DFT results

| Formula | Symmetry | System | Theory | Remark | Result |
|---|---|---|---|---|---|
| tetragonal Heusler MnRh$_{2}$Sb | - | - | GGA-PBEsol | doubtful | magnetocrystalline anisotropy energy (positive for an easy axis) -0.152 meV atom⁻¹ |
| hexagonal FeNiP | P$\bar{6}$2m, hexagonal | on the lattice of FeNiAs | GGA-PBEsol | - | ⟨d$_{NN}$⟩ 2.281 Å; average P-site bond length (9 nearest neighbors) 2.401 Å |
| orthorhombic Zr$_{2}$CrMnFe$_{2}$ | Cmcm, orthorhombic | - | GGA-PBEsol | - | volumetric mass density 7.975 g/cm³; ⟨d$_{NN}$⟩ 2.554 Å; lattice constant a 4.972 Å; unit-cell parameter b 8.609 Å; c 7.804 Å; average Fe-site bond length (12 nearest neighbors) 2.666 Å |
| cubic V$_{4}$N | Pm$\bar{3}$m, cubic | - | SevenNet-0 (machine-learned potential) | - | ΔE$_{f}$ -0.63 eV/atom |
| Lu4InGaN2 | P-6m2 | on the lattice of Y4InGaN2 | DFT-LDA | - | DOS near E$_{F}$ (about ±0.2 eV) 0.518 states/eV per atom |
| CoCr2Se4 | C2/m | +1.5% biaxial strain in the (001) plane | HSE06 hybrid DFT | - | calculated E$_{gap}$ 0.00 eV |
| monoclinic Bi$_{2}$YS$_{4}$Cl | C2/m, monoclinic | - | HSE06 hybrid DFT | - | calculated minimum direct band gap 2.828 eV |
| triclinic C$_{4}$Br$_{4}$S$_{3}$ | P$\bar{1}$, triclinic | on the lattice of C4Cl4S3 | PET-MAD-S 1.6+D3(BJ) (machine-learned potential) | - | incompressibility 19 GPa |